Relaxed structures from a DFT study of Ga on Zr's site next to Nb on Zr's site in ZrO2 (P21/c)

They can include metastable forms and reference structures, such as a clean host or a free molecule. Learned potentials proposed many of the starting structures, and made any amorphous part.

A periodic cell (GaNbO96Zr46), relaxed in HSE06:
144
Lattice="-4.2653 -10.3944 -5.2491 4.2653 -10.3944 5.2491 -11.1837 5.1972 5.2491" pbc="T T T"
Zr -3.371 -10.209 -3.735
O -4.937 -9.065 -2.762
O -4.534 -11.715 -2.459
O -4.471 -6.529 -2.495
O -2.636 -14.696 -1.85
O -7.739 -9.503 -1.87
O -2.585 -4.274 -1.851
O -2.612 -9.506 -1.841
Zr -6.048 -10.605 -1.482
Zr -6.019 -5.402 -1.52
Zr -3.807 -13.208 -1.097
Zr -8.94 -8.015 -1.101
Zr -3.796 -8.02 -1.107
O -2.109 -17.296 -0.781
O -7.262 -12.079 -0.776
O -2.11 -12.095 -0.78
O -12.426 -6.871 -0.766
O -7.239 -6.889 -0.787
O -2.105 -6.89 -0.79
O -0.218 -19.73 -0.198
O -0.229 -14.351 -0.129
O -5.37 -14.329 -0.145
O -10.51 -9.128 -0.133
O -5.369 -9.126 -0.122
O -0.236 -9.126 -0.132
O -10.519 -3.94 -0.126
O -5.276 -3.904 -0.123
O -0.247 -3.95 -0.128
O -4.928 -11.658 0.146
O -10.066 -6.472 0.117
O -4.918 -6.447 0.133
O 0.301 -1.506 0.389
O -3.04 -13.901 0.783
O -8.175 -8.71 0.77
O -3.044 -8.692 0.786
O -13.376 -3.512 0.78
O -8.171 -3.515 0.774
O -2.918 -3.447 0.78
Zr -1.353 -17.993 1.099
Zr -6.502 -12.782 1.107
Zr -1.337 -12.78 1.104
Zr -11.643 -7.585 1.09
Zr -6.485 -7.565 1.104
Zr -1.336 -7.574 1.093
Zr -11.662 -2.384 1.084
Zr -6.482 -2.374 1.096
Nb -1.325 -2.298 1.109
Zr -4.238 -15.38 1.523
Zr 0.894 -15.385 1.516
Zr -9.4 -10.178 1.525
Zr -4.245 -10.171 1.539
Zr 0.901 -10.168 1.52
Zr -9.4 -4.981 1.522
Zr -4.224 -4.954 1.522
Zr 0.895 -4.961 1.499
Zr -4.27 0.229 1.512
O -2.532 -16.512 1.845
O -7.698 -11.304 1.844
O -2.537 -11.297 1.844
O -7.698 -6.108 1.846
O -2.542 -6.082 1.827
O -2.507 -0.968 1.819
O -7.69 -0.897 1.828
O -12.835 -6.11 1.854
O -0.69 -3.77 2.427
O -5.802 -14.265 2.494
O -0.653 -14.254 2.499
O -10.97 -9.063 2.499
O -5.813 -9.052 2.505
O -0.667 -9.053 2.498
O -10.972 -3.865 2.493
O -5.808 -3.858 2.489
O -5.808 1.337 2.49
O -5.363 -16.926 2.747
O -10.503 -6.531 2.748
O -0.226 -6.51 2.744
O -10.519 -1.326 2.739
O -5.358 -1.326 2.742
O -10.521 -11.719 2.751
O -5.365 -11.73 2.758
O -0.199 -11.725 2.757
O -5.352 -6.51 2.758
O -8.616 -14.67 3.393
O -3.463 -14.689 3.406
O -8.632 -9.487 3.403
O -3.481 -9.488 3.412
O 1.661 -9.49 3.399
O -8.632 -4.291 3.395
O -3.472 -4.271 3.386
O -8.639 0.924 3.392
Zr -6.938 -15.822 3.723
Zr -12.093 -10.626 3.713
Zr -6.945 -10.631 3.737
Zr -1.778 -10.615 3.724
Zr -12.081 -5.422 3.722
Zr -6.939 -5.42 3.731
Zr -1.793 -5.422 3.723
Zr -12.076 -0.22 3.722
Zr -6.951 -0.208 3.719
Zr -9.885 -13.269 4.139
Zr -4.685 -13.218 4.149
Zr 0.55 -13.162 4.144
Zr -9.838 -8.02 4.149
Zr 0.472 -8.03 4.135
Zr -9.843 -2.817 4.138
Zr -4.706 -8.021 4.159
Zr -4.699 -2.817 4.155
Zr -9.886 2.409 4.156
O -8.144 -1.689 4.449
O -8.157 -12.103 4.463
O -2.973 -12.095 4.464
O 2.308 -12.039 4.535
O -8.144 -6.886 4.48
O -2.997 -6.874 4.464
O -6.261 -9.142 5.129
O -1.113 -9.132 5.127
O -6.263 -3.938 5.114
O -10.972 -11.712 5.375
O -5.81 -11.674 5.374
O -0.627 -11.653 5.372
O -10.964 -6.471 5.371
O -5.821 -6.477 5.419
O -0.659 -6.463 5.376
O -10.953 -1.271 5.364
O -5.811 -1.266 5.37
O -9.089 -8.699 6.035
O -3.92 -8.703 6.018
O 1.221 -8.72 6.026
O -9.082 -3.5 6.012
O -3.93 -3.519 6.024
O -9.036 1.643 6.006
Zr -2.232 -7.566 6.348
Zr -7.383 -2.374 6.347
Zr -7.409 -7.549 6.396
Zr -5.138 -10.166 6.771
Zr -5.169 -4.978 6.805
O -8.587 -11.298 7.085
O -8.613 -6.098 7.112
O -3.456 -6.122 7.109
O -8.598 -0.911 7.091
O -6.715 -3.832 7.724
O -6.7 -9.035 7.75
O -6.333 -6.45 8.117
Ga -7.92 -5.329 8.849

A periodic cell (GaNbO96Zr46, charge -1, net moment 1 μB), relaxed in HSE06:
144
Lattice="-4.2653 -10.3944 -5.2491 4.2653 -10.3944 5.2491 -11.1837 5.1972 5.2491" pbc="T T T"
Zr -3.373 -10.225 -3.747
O -4.931 -9.065 -2.765
O -4.473 -6.531 -2.499
O -4.498 -11.713 -2.442
O -2.587 -4.285 -1.855
O -2.596 -14.691 -1.838
O -7.751 -9.479 -1.845
O -2.598 -9.503 -1.837
Zr -6.06 -10.618 -1.509
Zr -6.026 -5.402 -1.524
Zr -3.801 -13.216 -1.087
Zr -8.952 -8.01 -1.101
Zr -3.797 -8.03 -1.114
O -2.102 -17.308 -0.795
O -7.27 -12.086 -0.769
O -2.093 -12.089 -0.774
O -12.404 -6.895 -0.785
O -7.245 -6.884 -0.787
O -2.101 -6.898 -0.79
O -0.251 -19.693 -0.203
O -5.373 -14.326 -0.121
O -0.225 -14.347 -0.125
O -10.514 -9.133 -0.129
O -5.374 -9.124 -0.127
O -0.229 -9.134 -0.114
O -0.229 -3.962 -0.123
O -10.53 -3.941 -0.124
O -5.348 -3.911 -0.136
O -4.935 -11.662 0.149
O -10.067 -6.466 0.117
O -4.917 -6.45 0.125
O -3.03 -13.893 0.79
O -8.187 -8.698 0.783
O -3.049 -8.697 0.784
O -13.382 -3.515 0.773
O -8.19 -3.505 0.78
O -3.017 -3.482 0.756
Zr -1.35 -18.002 1.089
Zr -6.505 -12.783 1.108
Zr -1.313 -12.745 1.107
Zr -11.646 -7.587 1.092
Zr -6.485 -7.569 1.098
Zr -1.34 -7.581 1.096
Zr -11.671 -2.387 1.082
Zr -6.486 -2.376 1.09
Zr -1.31 -2.339 1.099
Zr -4.234 -15.371 1.522
Zr 0.891 -15.383 1.52
Zr -9.401 -10.178 1.524
Zr -4.255 -10.174 1.534
Nb 0.908 -10.145 1.534
Zr -9.404 -4.981 1.522
Zr -4.235 -4.952 1.506
Zr 0.902 -4.972 1.516
Zr -4.251 0.218 1.526
O -2.532 -16.506 1.833
O -7.701 -11.302 1.841
O -2.555 -11.302 1.849
O -7.695 -6.098 1.834
O -2.543 -6.09 1.829
O -7.702 -0.899 1.831
O -12.814 -6.101 1.852
O -2.556 -0.902 1.863
O -5.813 -14.264 2.501
O -0.65 -14.242 2.496
O -10.968 -9.065 2.5
O -5.823 -9.06 2.502
O -0.666 -9.071 2.495
O -10.974 -3.862 2.499
O -5.815 -3.862 2.49
O -0.653 -3.858 2.506
O -5.821 1.338 2.496
O -5.365 -16.923 2.74
O -10.518 -11.725 2.747
O -0.199 -11.705 2.745
O -10.496 -6.533 2.746
O -0.223 -6.539 2.744
O -10.525 -1.327 2.743
O -5.374 -1.331 2.745
O -5.374 -11.732 2.761
O -5.365 -6.527 2.757
O -8.631 -14.686 3.398
O -3.478 -14.692 3.407
O -8.638 -9.499 3.404
O -3.487 -9.485 3.408
O 1.64 -9.504 3.355
O -8.637 -4.298 3.402
O -3.476 -4.276 3.391
O -8.65 0.914 3.402
Zr -6.939 -15.822 3.717
Zr -12.083 -10.626 3.722
Zr -6.952 -10.631 3.739
Zr -1.777 -10.613 3.718
Zr -12.072 -5.42 3.73
Zr -6.94 -5.425 3.724
Zr -1.782 -5.414 3.717
Zr -12.078 -0.222 3.724
Zr -6.961 -0.209 3.717
Zr -9.896 -13.276 4.136
Zr 0.543 -13.157 4.142
Zr 0.464 -8.03 4.133
Zr -9.853 -2.822 4.139
Zr -4.693 -13.216 4.152
Zr -9.841 -8.017 4.15
Zr -4.706 -8.022 4.158
Zr -4.702 -2.821 4.151
Zr -9.895 2.433 4.165
O -8.161 -12.111 4.458
O -2.99 -12.088 4.464
O 2.257 -12.022 4.463
O -8.129 -6.908 4.458
O -3 -6.881 4.464
O -8.15 -1.704 4.455
O -6.265 -9.142 5.131
O -1.12 -9.125 5.118
O -6.273 -3.94 5.112
O -10.969 -11.707 5.372
O -5.821 -11.673 5.378
O -0.649 -11.651 5.367
O -10.917 -6.472 5.369
O -5.822 -6.475 5.412
O -0.657 -6.458 5.368
O -10.956 -1.277 5.369
O -5.819 -1.27 5.373
O -10.805 3.762 5.559
O -9.081 -8.718 6.026
O -3.925 -8.702 6.025
O 1.212 -8.706 6.018
O -9.126 -3.501 6.028
O -3.942 -3.517 6.029
O -9.039 1.647 6.02
Zr -2.23 -7.57 6.342
Zr -7.423 -7.546 6.388
Zr -7.385 -2.378 6.35
Zr -5.144 -10.162 6.779
Zr -5.176 -4.982 6.798
O -8.59 -11.304 7.085
O -8.682 -6.115 7.063
O -3.459 -6.121 7.102
O -8.594 -0.921 7.096
O -6.719 -3.831 7.715
O -6.707 -9.029 7.753
O -6.373 -6.446 8.079
Ga -7.95 -5.36 8.851

A periodic cell (GaNbO96Zr46, charge -2, net moment 2 μB), relaxed in HSE06:
144
Lattice="-4.2653 -10.3944 -5.2491 4.2653 -10.3944 5.2491 -11.1837 5.1972 5.2491" pbc="T T T"
Zr -3.366 -10.168 -3.725
O -4.931 -9.058 -2.743
O -4.476 -11.733 -2.497
O -4.491 -6.532 -2.503
O -2.603 -14.695 -1.841
O -7.754 -9.491 -1.834
O -2.599 -9.488 -1.825
O -2.614 -4.3 -1.839
Zr -6.045 -10.618 -1.529
Zr -6.05 -5.41 -1.528
Zr -3.805 -13.214 -1.108
Zr -8.967 -8.013 -1.104
Zr -3.786 -7.998 -1.097
O -2.104 -17.298 -0.792
O -7.262 -12.085 -0.799
O -2.104 -12.094 -0.785
O -12.407 -6.879 -0.767
O -7.255 -6.891 -0.791
O -2.093 -6.88 -0.783
O -0.233 -19.512 -0.103
O -5.37 -14.327 -0.145
O -0.245 -14.325 -0.127
O -10.532 -9.119 -0.123
O -5.372 -9.123 -0.13
O -0.225 -9.119 -0.122
O -10.525 -3.933 -0.127
O -5.38 -3.927 -0.112
O -4.925 -11.658 0.113
O -10.067 -6.459 0.125
O -4.921 -6.453 0.116
O -3.049 -13.892 0.784
O -8.2 -8.687 0.784
O -3.042 -8.691 0.789
O -13.336 -3.513 0.773
O -8.199 -3.492 0.797
O -3.021 -3.513 0.773
Zr -1.342 -17.976 1.097
Zr -6.532 -12.793 1.085
Zr -1.34 -12.777 1.1
Zr -11.64 -7.562 1.104
Zr -6.49 -7.569 1.091
Zr -1.332 -7.562 1.089
Zr -11.647 -2.374 1.102
Zr -6.502 -2.359 1.127
Zr -1.302 -2.374 1.063
Zr -4.257 -15.371 1.523
Zr 0.907 -15.375 1.526
Zr -9.405 -10.174 1.52
Zr -4.254 -10.177 1.515
Zr 0.925 -10.179 1.549
Zr -9.398 -4.976 1.528
Zr -4.247 -4.963 1.527
Zr 0.935 -4.948 1.48
Zr -4.254 0.211 1.539
O -2.546 -16.482 1.835
O -7.689 -11.271 1.827
O -2.549 -11.303 1.836
O -7.695 -6.097 1.843
O -2.55 -6.099 1.835
O -2.539 -0.899 1.835
O -12.84 -6.085 1.858
O -7.722 -0.889 1.866
O -5.814 -14.253 2.493
O -0.677 -14.261 2.504
O -10.968 -9.063 2.504
O -5.813 -9.052 2.477
O -0.668 -9.068 2.498
O -10.973 -3.877 2.5
O -5.82 -3.858 2.514
O -0.653 -3.872 2.459
O -5.828 1.344 2.506
O -10.502 -11.733 2.745
O -5.364 -11.725 2.749
O -5.36 -6.521 2.727
O -0.212 -6.543 2.74
O -10.517 -1.369 2.746
O -5.351 -16.919 2.752
O -0.222 -11.737 2.755
O -10.509 -6.528 2.756
O -5.392 -1.318 2.763
O -8.639 -14.676 3.402
O -3.486 -14.682 3.414
O -8.638 -9.49 3.407
O -3.483 -9.502 3.394
O 1.656 -9.525 3.435
O -8.642 -4.298 3.419
O -3.475 -4.289 3.396
O -8.732 0.961 3.413
Zr -6.963 -15.824 3.712
Zr -12.086 -10.619 3.717
Zr -6.932 -10.617 3.719
Zr -1.789 -10.613 3.724
Zr -12.08 -5.412 3.73
Zr -1.775 -5.424 3.71
Zr -12.033 -0.162 3.701
Zr -7.011 -0.181 3.73
Zr -6.926 -5.429 3.751
Zr -9.848 -13.227 4.142
Zr -4.692 -8.002 4.135
Zr 0.463 -8.034 4.144
Zr -4.703 -13.208 4.152
Zr 0.463 -13.216 4.158
Zr -9.838 -8.017 4.158
Zr -9.842 -2.82 4.151
Zr -4.702 -2.835 4.181
Ga -9.715 2.436 4.252
O -2.967 -6.903 4.444
O -8.143 -12.084 4.461
O -2.996 -12.084 4.48
O 2.147 -12.086 4.473
O -8.156 -6.885 4.47
O -8.154 -1.69 4.477
O -11.327 1.346 5.035
O -6.244 -9.127 5.067
O -1.105 -9.144 5.124
O -6.311 -3.93 5.139
O -5.797 -6.513 5.328
O -10.963 -11.654 5.368
O -5.816 -11.659 5.37
O -0.663 -11.667 5.389
O -10.96 -6.456 5.382
O -0.65 -6.459 5.37
O -5.822 -1.256 5.378
O -10.954 -1.231 5.366
O -10.953 3.978 5.4
O -9.105 -8.692 6.028
O -3.922 -8.704 6.007
O -3.939 -3.469 6.025
O -9.059 1.726 6.047
O 1.209 -8.686 6.051
O -9.091 -3.49 6.054
Zr -2.241 -7.564 6.349
Zr -7.344 -7.597 6.368
Zr -7.348 -2.41 6.364
Zr -5.167 -10.135 6.774
Nb -5.179 -5.024 6.825
O -8.625 -11.344 7.096
O -8.563 -6.11 7.103
O -3.418 -6.111 7.087
O -8.563 -0.895 7.081
O -6.855 -9.235 7.555
O -6.777 -3.874 7.813
O -6.25 -6.735 8.079
Zr -7.757 -5.465 8.972

A periodic cell (GaNbO96Zr46), relaxed in DD-r2SCAN (20.6% exact exchange):
144
Lattice="-4.2734 -10.3983 -5.2344 4.2734 -10.3983 5.2344 -11.1317 5.1992 5.2344" pbc="T T T"
Zr -3.381 -10.216 -3.722
O -4.945 -9.067 -2.744
O -4.528 -11.72 -2.457
O -4.463 -6.533 -2.492
O -2.656 -14.722 -1.822
O -7.742 -9.525 -1.845
O -2.632 -9.53 -1.813
O -2.602 -4.292 -1.825
Zr -6.039 -10.604 -1.475
Zr -6.009 -5.398 -1.514
Zr -3.806 -13.206 -1.09
Zr -8.923 -8.012 -1.096
Zr -3.795 -8.016 -1.101
O -2.091 -17.324 -0.795
O -7.234 -12.102 -0.785
O -2.094 -12.12 -0.795
O -12.382 -6.893 -0.78
O -7.208 -6.911 -0.8
O -2.089 -6.913 -0.804
O -0.234 -19.735 -0.186
O -0.24 -14.355 -0.12
O -5.366 -14.335 -0.135
O -10.49 -9.132 -0.125
O -5.365 -9.13 -0.111
O -0.246 -9.129 -0.123
O -10.501 -3.941 -0.117
O -5.272 -3.904 -0.114
O -0.261 -3.945 -0.116
O -4.909 -11.66 0.142
O -10.032 -6.47 0.113
O -4.898 -6.446 0.129
O 0.305 -1.499 0.38
O -3.047 -13.883 0.803
O -8.168 -8.691 0.789
O -3.051 -8.671 0.807
O -13.357 -3.488 0.801
O -8.164 -3.494 0.793
O -2.92 -3.428 0.792
Zr -1.344 -18.007 1.096
Zr -6.482 -12.792 1.108
Zr -1.33 -12.788 1.104
Zr -11.608 -7.591 1.09
Zr -6.464 -7.572 1.104
Zr -1.33 -7.58 1.093
Zr -11.627 -2.388 1.084
Zr -6.46 -2.379 1.095
Nb -1.316 -2.3 1.105
Zr -4.223 -15.391 1.521
Zr 0.893 -15.393 1.514
Zr -9.372 -10.186 1.524
Zr -4.232 -10.179 1.537
Zr 0.901 -10.175 1.52
Zr -9.373 -4.986 1.52
Zr -4.21 -4.959 1.519
Zr 0.892 -4.967 1.499
Zr -4.255 0.224 1.511
O -2.505 -16.498 1.823
O -7.657 -11.286 1.825
O -2.511 -11.277 1.822
O -12.781 -6.089 1.832
O -7.656 -6.088 1.826
O -2.513 -6.06 1.804
O -2.486 -0.952 1.804
O -7.648 -0.875 1.806
O -0.69 -3.767 2.43
O -5.786 -14.269 2.496
O -0.651 -14.256 2.501
O -10.94 -9.065 2.5
O -5.799 -9.052 2.509
O -0.665 -9.054 2.5
O -10.942 -3.863 2.494
O -5.793 -3.857 2.492
O -5.792 1.34 2.492
O -5.333 -16.933 2.735
O -10.478 -11.729 2.74
O -5.336 -11.735 2.747
O -0.185 -11.73 2.744
O -10.46 -6.535 2.736
O -5.321 -6.512 2.747
O -0.21 -6.515 2.732
O -10.475 -1.327 2.728
O -5.328 -1.328 2.732
O -8.598 -14.693 3.405
O -3.458 -14.715 3.418
O -8.615 -9.511 3.416
O -3.477 -9.511 3.424
O 1.656 -9.512 3.408
O -8.614 -4.313 3.407
O -3.466 -4.289 3.394
O -8.62 0.904 3.403
Zr -6.905 -15.821 3.714
Zr -12.047 -10.623 3.706
Zr -6.914 -10.628 3.73
Zr -1.761 -10.612 3.716
Zr -12.035 -5.417 3.714
Zr -6.907 -5.415 3.724
Zr -1.773 -5.416 3.713
Zr -12.03 -0.212 3.715
Zr -6.919 -0.203 3.711
Zr -9.848 -13.267 4.132
Zr -4.66 -13.217 4.14
Zr 0.563 -13.157 4.135
Zr -9.799 -8.015 4.14
Zr 0.483 -8.029 4.125
Zr -9.804 -2.811 4.129
Zr -4.674 -2.812 4.148
Zr -9.846 2.417 4.147
Zr -4.682 -8.016 4.151
O -8.107 -12.127 4.436
O -2.935 -12.12 4.435
O -2.959 -6.894 4.436
O -8.091 -1.71 4.421
O 2.329 -12.046 4.507
O -8.091 -6.907 4.452
O -6.236 -9.144 5.126
O -1.1 -9.136 5.121
O -6.237 -3.94 5.113
O -10.898 -1.265 5.345
O -10.916 -11.71 5.356
O -5.769 -11.675 5.355
O -0.6 -11.654 5.354
O -10.908 -6.468 5.353
O -5.779 -6.476 5.4
O -0.631 -6.463 5.356
O -5.771 -1.263 5.353
O -9.06 -8.677 6.04
O -3.904 -8.684 6.022
O 1.223 -8.703 6.029
O -9.054 -3.478 6.016
O -3.916 -3.499 6.03
O -9.004 1.662 6.01
Zr -2.202 -7.572 6.331
Zr -7.341 -2.381 6.334
Zr -7.364 -7.555 6.382
Zr -5.101 -10.174 6.755
Zr -5.136 -4.986 6.793
O -8.522 -11.276 7.049
O -8.545 -6.075 7.079
O -3.408 -6.103 7.074
O -8.535 -0.89 7.057
O -6.661 -9.036 7.739
O -6.689 -3.839 7.72
O -6.283 -6.451 8.093
Ga -7.864 -5.319 8.82

A periodic cell (GaNbO96Zr46, charge -1, net moment 1 μB), relaxed in DD-r2SCAN (20.6% exact exchange):
144
Lattice="-4.2734 -10.3983 -5.2344 4.2734 -10.3983 5.2344 -11.1317 5.1992 5.2344" pbc="T T T"
Zr -3.38 -10.232 -3.732
O -4.937 -9.066 -2.745
O -4.462 -6.535 -2.496
O -4.488 -11.718 -2.44
O -2.613 -14.718 -1.812
O -7.753 -9.505 -1.817
O -2.614 -9.527 -1.81
O -2.6 -4.303 -1.83
Zr -6.047 -10.616 -1.501
Zr -6.012 -5.398 -1.517
Zr -3.796 -13.214 -1.082
Zr -8.932 -8.008 -1.095
Zr -3.793 -8.027 -1.107
O -2.083 -17.332 -0.806
O -7.238 -12.112 -0.781
O -2.074 -12.115 -0.79
O -12.356 -6.919 -0.8
O -7.212 -6.908 -0.8
O -2.083 -6.92 -0.805
O -0.261 -19.699 -0.189
O -0.232 -14.353 -0.116
O -5.366 -14.333 -0.112
O -10.491 -9.138 -0.121
O -5.367 -9.13 -0.116
O -0.239 -9.137 -0.107
O -0.236 -3.961 -0.115
O -10.508 -3.943 -0.116
O -5.339 -3.912 -0.127
O -4.914 -11.665 0.145
O -10.031 -6.465 0.112
O -4.895 -6.45 0.121
O -3.033 -13.877 0.808
O -8.177 -8.678 0.803
O -3.053 -8.676 0.805
O -13.358 -3.492 0.794
O -8.179 -3.484 0.798
O -3.018 -3.46 0.771
Zr -1.338 -18.015 1.088
Zr -6.482 -12.793 1.108
Zr -1.304 -12.756 1.105
Zr -11.607 -7.593 1.091
Zr -6.461 -7.576 1.098
Zr -1.331 -7.588 1.094
Zr -11.633 -2.392 1.082
Zr -6.461 -2.382 1.089
Zr -1.299 -2.339 1.094
Zr -4.216 -15.383 1.52
Zr 0.893 -15.392 1.517
Zr -9.37 -10.188 1.521
Zr -4.239 -10.182 1.532
Nb 0.913 -10.153 1.535
Zr -9.372 -4.987 1.52
Zr -4.217 -4.957 1.504
Zr 0.902 -4.977 1.514
Zr -4.235 0.214 1.524
O -2.501 -16.492 1.812
O -7.656 -11.283 1.82
O -2.526 -11.284 1.827
O -12.756 -6.08 1.829
O -7.65 -6.077 1.813
O -2.511 -6.068 1.807
O -7.657 -0.878 1.81
O -2.528 -0.882 1.846
O -5.794 -14.268 2.502
O -0.644 -14.245 2.498
O -10.935 -9.067 2.501
O -5.805 -9.061 2.506
O -0.655 -9.071 2.493
O -10.94 -3.862 2.499
O -5.796 -3.861 2.494
O -0.648 -3.854 2.506
O -5.802 1.341 2.497
O -5.332 -16.931 2.728
O -10.471 -11.738 2.735
O -5.341 -11.737 2.749
O -0.182 -11.709 2.733
O -10.449 -6.538 2.733
O -5.331 -6.529 2.745
O -0.204 -6.542 2.733
O -10.477 -1.33 2.731
O -5.34 -1.334 2.735
O -8.611 -14.713 3.41
O -3.47 -14.718 3.418
O -8.619 -9.526 3.417
O -3.479 -9.509 3.419
O 1.648 -9.517 3.366
O -8.615 -4.32 3.413
O -3.468 -4.296 3.401
O -8.627 0.893 3.412
Zr -6.904 -15.822 3.709
Zr -12.033 -10.624 3.714
Zr -6.917 -10.629 3.731
Zr -1.757 -10.612 3.709
Zr -12.022 -5.417 3.722
Zr -6.904 -5.421 3.716
Zr -1.761 -5.41 3.709
Zr -12.028 -0.215 3.716
Zr -6.925 -0.205 3.71
Zr -9.856 -13.276 4.13
Zr -4.664 -13.215 4.142
Zr 0.561 -13.152 4.132
Zr -9.798 -8.013 4.14
Zr -4.679 -8.018 4.149
Zr 0.482 -8.029 4.123
Zr -9.811 -2.817 4.13
Zr -4.675 -2.817 4.144
Zr -9.85 2.438 4.153
O -8.107 -12.137 4.43
O -2.949 -12.112 4.435
O 2.285 -12.029 4.432
O -8.073 -6.932 4.429
O -2.959 -6.903 4.434
O -8.094 -1.726 4.428
O -6.237 -9.146 5.126
O -1.103 -9.13 5.11
O -6.245 -3.944 5.111
O -0.619 -11.652 5.348
O -10.86 -6.473 5.35
O -0.627 -6.458 5.349
O -10.898 -1.272 5.35
O -10.91 -11.706 5.353
O -5.777 -11.674 5.358
O -5.778 -6.475 5.393
O -5.776 -1.268 5.355
O -10.746 3.772 5.535
O -9.048 -8.699 6.029
O -3.906 -8.685 6.027
O 1.216 -8.687 6.024
O -9.096 -3.475 6.033
O -3.925 -3.497 6.036
O -9.004 1.667 6.022
Zr -2.197 -7.577 6.325
Zr -7.342 -2.386 6.338
Zr -7.374 -7.556 6.372
Zr -5.104 -10.172 6.762
Zr -5.14 -4.991 6.785
O -8.521 -11.284 7.048
O -8.62 -6.101 7.031
O -3.409 -6.103 7.067
O -8.527 -0.899 7.061
O -6.664 -9.032 7.739
O -6.695 -3.844 7.712
O -6.322 -6.449 8.053
Ga -7.887 -5.348 8.821

A periodic cell (GaNbO96Zr46, charge -2, net moment 2 μB), relaxed in DD-r2SCAN (20.6% exact exchange):
144
Lattice="-4.2734 -10.3983 -5.2344 4.2734 -10.3983 5.2344 -11.1317 5.1992 5.2344" pbc="T T T"
Zr -3.369 -10.181 -3.717
O -4.933 -9.061 -2.73
O -4.463 -11.741 -2.5
O -4.481 -6.538 -2.501
O -2.619 -14.724 -1.818
O -7.752 -9.518 -1.811
O -2.614 -9.516 -1.801
O -2.628 -4.324 -1.815
Zr -6.031 -10.618 -1.526
Zr -6.036 -5.408 -1.523
Zr -3.798 -13.215 -1.105
Zr -8.944 -8.012 -1.101
Zr -3.781 -7.998 -1.095
O -2.083 -17.328 -0.81
O -7.226 -12.111 -0.816
O -2.082 -12.122 -0.802
O -12.365 -6.899 -0.779
O -7.219 -6.917 -0.809
O -2.074 -6.907 -0.798
O -0.238 -19.53 -0.098
O -5.361 -14.335 -0.139
O -0.251 -14.335 -0.121
O -10.509 -9.124 -0.116
O -5.363 -9.13 -0.124
O -0.23 -9.127 -0.115
O -10.501 -3.937 -0.12
O -5.372 -3.93 -0.105
O -4.9 -11.661 0.106
O -10.031 -6.46 0.117
O -4.898 -6.454 0.11
O -3.052 -13.876 0.8
O -8.189 -8.669 0.8
O -3.045 -8.674 0.805
O -13.31 -3.495 0.789
O -8.189 -3.471 0.814
O -3.023 -3.493 0.788
Zr -1.332 -17.99 1.094
Zr -6.505 -12.803 1.083
Zr -1.329 -12.788 1.097
Zr -11.602 -7.57 1.099
Zr -6.465 -7.578 1.088
Zr -1.322 -7.572 1.087
Zr -11.606 -2.381 1.098
Zr -6.478 -2.365 1.125
Zr -1.289 -2.383 1.057
Zr -4.239 -15.383 1.518
Zr 0.909 -15.388 1.522
Zr -9.372 -10.183 1.515
Zr -4.236 -10.186 1.51
Zr 0.929 -10.189 1.544
Zr -9.367 -4.984 1.523
Zr -4.229 -4.97 1.523
Zr 0.937 -4.955 1.474
Zr -4.235 0.204 1.535
O -2.514 -16.467 1.81
O -7.642 -11.254 1.802
O -2.517 -11.286 1.811
O -12.777 -6.066 1.835
O -7.648 -6.076 1.817
O -2.518 -6.081 1.811
O -7.679 -0.868 1.846
O -2.506 -0.88 1.81
O -5.792 -14.258 2.492
O -0.672 -14.265 2.504
O -10.934 -9.064 2.502
O -5.792 -9.054 2.477
O -0.661 -9.07 2.498
O -10.939 -3.876 2.499
O -5.8 -3.858 2.512
O -0.648 -3.873 2.458
O -5.807 1.345 2.505
O -5.313 -16.93 2.738
O -10.454 -11.738 2.732
O -5.33 -11.732 2.734
O -0.201 -11.743 2.741
O -10.46 -6.533 2.741
O -5.326 -6.526 2.714
O -0.191 -6.547 2.724
O -10.468 -1.37 2.732
O -5.359 -1.32 2.751
O -8.611 -14.699 3.411
O -3.477 -14.709 3.423
O 1.653 -9.551 3.442
O -8.615 -9.517 3.415
O -3.474 -9.527 3.402
O -8.619 -4.321 3.428
O -3.466 -4.311 3.404
O -8.712 0.955 3.426
Zr -6.926 -15.828 3.702
Zr -12.035 -10.618 3.707
Zr -6.895 -10.616 3.708
Zr -1.767 -10.613 3.714
Zr -12.028 -5.41 3.72
Zr -6.89 -5.427 3.74
Zr -1.752 -5.421 3.699
Zr -11.985 -0.16 3.693
Zr -6.979 -0.171 3.72
Zr -9.804 -13.228 4.13
Zr -4.674 -13.209 4.14
Zr 0.477 -13.216 4.147
Zr -9.795 -8.016 4.145
Zr -4.662 -8.001 4.123
Zr 0.479 -8.034 4.132
Zr -9.799 -2.816 4.138
Zr -4.674 -2.829 4.169
Ga -9.677 2.451 4.249
O -8.086 -12.109 4.43
O 2.175 -12.11 4.442
O -8.099 -6.912 4.436
O -2.925 -6.926 4.413
O -8.1 -1.709 4.445
O -2.954 -12.109 4.45
O -11.281 1.343 5.026
O -1.087 -9.151 5.116
O -6.212 -9.131 5.059
O -6.278 -3.933 5.128
O -10.903 -11.661 5.347
O -5.771 -11.66 5.35
O -5.756 -6.514 5.309
O -0.618 -6.461 5.348
O -10.895 -1.232 5.345
O -0.632 -11.671 5.368
O -10.9 -6.458 5.361
O -5.779 -1.253 5.357
O -10.878 3.968 5.37
O -9.071 -8.676 6.029
O -3.899 -8.69 6.005
O -3.918 -3.448 6.026
O -9.03 1.751 6.048
O 1.214 -8.669 6.052
O -9.057 -3.469 6.055
Zr -7.297 -7.609 6.35
Zr -2.205 -7.574 6.33
Zr -7.303 -2.413 6.346
Zr -5.127 -10.14 6.758
Nb -5.136 -5.032 6.805
O -8.495 -0.872 7.041
O -8.561 -11.334 7.06
O -8.492 -6.092 7.062
O -3.359 -6.099 7.052
O -6.815 -9.239 7.541
O -6.73 -3.869 7.793
O -6.195 -6.748 8.052
Zr -7.695 -5.466 8.944
